DFT results

We ran DFT-r2SCAN on the tantalum digermanide(11-20) surface in P6222 (4.1 Å film) (remark: doubtful) and found that its density of electronic states g(E) within roughly 0.2 eV on either side of the Fermi level is 0.495 states/eV per atom.
When the NiCuIn4(101) surface in P4/mmm (3.6 Å film) is calculated with DFT (LDA), the workfunction is 4.31 eV.
When neutral interstitial Bi (Bi_i) in ikunolite (Bi4S3) (28-atom cell, Bi-rich) is calculated with DFT (LDA) (remark: doubtful: it includes the strain energy of another functional's geometry), the formation energy is 1.36 eV.
We ran DFT-PBEsol on InSiO3 in P-31m and found that its calculated Eg^dir is 2.905 eV.
We ran DFT-r2SCAN on the (100) surface of HoSF in P4/nmm (3.7 Å film) and found that its net spin moment is 1.33 μB per atom.
When Ag2Au2AsP3O8 in Pm is calculated with OFR2 (remark: doubtful: it includes the strain energy of another functional's geometry), the E_f is -0.96 eV per atom.
When HgInTeI in P3m1 is calculated with rVV10, the polycrystalline shear modulus in the Voigt-Reuss-Hill approximation is 10.29 GPa, the polycrystalline Young's modulus (Hill) is 26.81 GPa, the elastic stiffness c11 is 40.84 GPa, the elastic stiffness c12 is 13.07 GPa, the elastic stiffness c13 is 16.15 GPa and the elastic stiffness c33 is 32.17 GPa.
We ran DFT-PBEsol on the Ag2SiTe3(010) surface in Cmc21 (3.8 Å film) and found that its valence band maximum below the vacuum level is 5.06 eV.
When neutral antisite Sc on the Ga sublattice (Sc_Ga) in Sc10Ga3Sb3 in P-62m (32-atom cell, from the pure elements) is calculated with r2SCAN+SOC (remark: doubtful: it includes the strain energy of another functional's geometry), the formation energy is 2.91 eV.
When Si substituting for B (Si_B) in Ga3BAs4 in P1 (1 in 4) is calculated with r2SCAN+D4, the calculated largest gap near EF is 0.500 eV and the calculated energy separation between the highest filled and lowest empty states is 0.000 eV.
When a neutral Se vacancy (site 2 of 7) in TaW3SSe7 in Pm (24-atom cell, from the pure elements) is calculated with DFT-r2SCAN (remark: doubtful: it includes the strain energy of another functional's geometry), the formation energy is 2.94 eV.
When the Ca3ZnAl3Ge2(10-10) surface in P-62m (12.1 Å film) is calculated with DFT-PBEsol, the workfunction is 2.87 eV.
We ran DFT-r2SCAN on a neutral O monovacancy (V_O) (next to 2 Ga) in Ba2GaNbO6 in P4/mmm (30-atom cell) and found that its mean outward displacement of first-shell atoms from the defect site is 0.149 angstrom and its maximum host-atom displacement is 0.150 angstrom.
When the Pd3Cu7(100) surface in C2/m (12.9 Å film) is calculated with DFT-HSE06, the workfunction is 4.35 eV.
When ZrIr in Cmcm is calculated with r2SCAN+SOC, the density of electronic states g(E) within roughly 0.2 eV on either side of the Fermi level is 0.368 states/eV per atom.
We ran vdW-DF-cx on Sb substituting for Bi (Sb_Bi) in bismuth ferrite in R-3 (1 in 8) and found that its total spin moment per cell is 0.000 μ_B and its maximum site-projected spin moment is 3.758 μ_B.
We ran GFN1-xTB (tight binding) on NbMo3S4Se4 in P-6m2 (remark: doubtful: it relaxed to a cell whose proportions differ from the given one's by over 8%) and found that its density of electronic states g(E) within roughly 0.4 eV on either side of the Fermi level is 0.360 states/eV per atom.
We ran DFT-HSE06 on a neutral La monovacancy (V_La) in LaGa3 in P63/mmc (24-atom cell) and found that its density of electronic states g(E) within roughly 0.4 eV on either side of the Fermi level is 0.342 states/eV per atom.
When a neutral Se monovacancy (V_Se) (4-fold site) in a sheet of hafnium triselenide (32-atom cell) is calculated with DFT-r2SCAN, the separation of the outermost nuclei along the surface normal is 6.228 angstrom, the mean outward displacement of first-shell atoms from the defect site is 0.214 angstrom and the maximum host-atom displacement is 0.224 angstrom.
We ran DFT-PBEsol on Ru substituting for Ta (Ru_Ta) in β-lithium orthotantalate (1 in 4) (remark: doubtful: differences from other cells or methods may come from unequal k-meshes, smearings or other settings) and found that its maximum site-projected spin moment is 1.564 μ_B.
When a 2D form of CoTeI in C2/m (3 layers) is calculated with r2SCAN+rVV10, the cleavage energy is 0.31 J/m2.
We ran DFT-r2SCAN on neutral antisite Ti on the Al sublattice (Ti_Al) (11-fold site) in TiIrAl5 in P4/mmm (28-atom cell) and found that its mean outward displacement of first-shell atoms from the defect site is -0.003 angstrom and its maximum host-atom displacement is 0.138 angstrom.
When H substituting for O (H_O) (site 1 of 2) in MgAl2TiO6 in R3 (1 in 24) is calculated with r2SCAN+D3(BJ), the energy of substitution is 5.68 eV.
We ran r2SCAN-L on Y3Ni7Ge4 in C2/m and found that its density of electronic states g(E) within roughly 0.4 eV on either side of the Fermi level is 0.696 states/eV per atom.
When indium(I) sulfide in P31m is calculated with BEEF-vdW (remark: doubtful: it includes the strain energy of another functional's geometry), the E_f is -0.35 eV per atom.
We ran HISS on the Sc3C(11-20) surface in R-3m (8.2 Å film) and found that its density of electronic states g(E) within roughly 0.2 eV on either side of the Fermi level is 0.576 states/eV per atom.
We ran DFT-PBEsol on Bi substituting for Te (Bi_Te) (next to 3 Hf) in a sheet of Hf2TiSe2Te4 (1 in 12) and found that its workfunction is 4.88 eV.
We ran DFT-HSE06 on zinc telluride in Pmmn and found that its calculated largest gap near EF is 2.225 eV and its calculated energy separation between the highest filled and lowest empty states is 2.225 eV. As measured, ZnTe (cubic, F-43m) has a band gap of 2.26 eV (300 K).
We ran r2SCAN+rVV10 on the FePt2Ni2(11-20) surface in R3m (6.6 Å film) and found that its workfunction is 4.69 eV.
When a neutral O monovacancy (V_O) (site 6 of 8) in Al2TaNbO8 in Cm (36-atom cell) is calculated with DFT-PBEsol, the total spin moment per cell is 2 μ_B and the maximum site-projected spin moment is 0.443 μ_B.
When MgHgTe2 in I-42d is calculated with N12 (remark: without LO-TO splitting), the maximum zone-center phonon frequency (no LO-TO splitting) is 250 cm^-1.
When the (100) surface of MgZn3O4 in I4/mmm (4.3 Å film) is calculated with r2SCAN+D4, the conduction band minimum below the vacuum level is 3.33 eV.